Formula & Case & Theory & Remark & Result \\
\hline
amorphous SiO2 with 4.1 OH per nm² & reaction MoOF4 → MoOF3* + F* at a full inhibitor layer of (dimethylamino)trimethylsilane (bound by SiMe3(NMe2) + H* → SiC3H9* + C2H7N; 2.8 per nm²), 1.45 nm² cell, gas at 10 Pa & transition-state theory on optB88-vdW//r2SCAN+rVV10 & not checked against measurements; a product has no bond to the surface, and might desorb; an unconfirmed saddle; one patch of a glass that a learned potential made; the product can fall back, so it assumes a further step that takes 1 s; the slab has a lower form; with estimated vibrations & log10 of the net rate per site in s⁻¹ at 250 °C, ignoring competing reactions -8.3; log10 of the net rate per site in s⁻¹ at 400 °C, ignoring competing reactions -9.0; log10 of the net rate per site in s⁻¹ at 550 °C, ignoring competing reactions -9.9 \\
bare Ru(0001) & reaction [C4H10O3P]H* + Hf(MeCp)2Me(OMe) → [C4H10O3P]Hf(MeCp)2(OMe)* + CH4 (Hf(MeCp)2Me(OMe) = methoxo(methyl)bis(methylcyclopentadienyl)hafnium) at a full inhibitor layer of butylphosphonic acid (bound by BuPO3H2 → PC4H10O3* + ½ H2; 5.7 per nm²), 1.57 nm² cell, gas at 10 Pa & transition-state theory on rev-vdW-DF2//r2SCAN+rVV10 & not checked against measurements; from a constrained structure, not a true saddle; its electronic state is in doubt; the final products' energy is unknown; the reference layer relaxed to a lower form; with estimated vibrations & log10 of the net rate per site in s⁻¹ at 150 °C, ignoring competing reactions -77.9; log10 of the net rate per site in s⁻¹ at 250 °C, ignoring competing reactions -63.8; log10 of the net rate per site in s⁻¹ at 350 °C, ignoring competing reactions -54.3 \\
amorphous Si$_{3}$N$_{4}$ film surface with NH$_{2}$ and NH site densities of 4.3 and 4.3 nm⁻², respectively & reaction [C4H7O]H* + RuO4 → [C4H7O]ORuO2(OH)* at a full inhibitor layer of butanal (bound by butanal → C4H8O*; 0.9 per nm²), 1.16 nm² surface unit cell, gas-phase pressure of 10 Pa & transition-state theory on r2SCAN+rVV10 & not checked against measurements; its edge-sharing tetrahedra may be unusually reactive; one patch of a glass that a learned potential made; the slab has a lower form; with estimated vibrations & log10 of the net rate per site in s⁻¹ at 150 °C, ignoring competing reactions 3.6; log10 of the net rate per site in s⁻¹ at 250 °C, ignoring competing reactions 3.1; log10 of the net rate per site in s⁻¹ at 350 °C, ignoring competing reactions 2.9 \\